Computed values

- CaLa₂Te₄ in I4̄2d, #122: r2SCAN+rVV10 formation energy from the elements -1.88 eV per atom
- Cs2ErAlO4 in I-4: PBE0 clamped-ion dielectric permittivity ε(∞) 2.95, lowest optical phonon frequency at Γ 35 1/cm, top of the phonon spectrum at Γ with the LO–TO correction applied 801 1/cm
- Bi₃S₄Cl(401̄) surface in C2/m, #12: DFT-r2SCAN surface energy per unit area 0.12 J/m²
- Sc3TaO7 in Cm: DFT-r2SCAN formation energy from the elements -3.56 eV per atom
- BaZn3O4 in Cmc21: DFT-r2SCAN V/N 13.5 Å3/atom
- V₃MoC₄ in P6₃/mmc, #194: DFT-r2SCAN shear modulus μ 216 GPa, elastic modulus (E) 530 GPa
- Lu₇ThV₅Re₂OsB₃₂ in Pm, #6: DFT-r2SCAN crystal density 9.11 g/cm3, energy above the convex hull of competing phases 19 meV atom⁻¹, atomization energy per atom 6.60 eV per atom, N(EF) 0.03 per eV per atom
- Mg₄CuAg₃Sb₄ in I4̄m2, #119: r2SCANh total magnetic moment per atom 0.00 μB per atom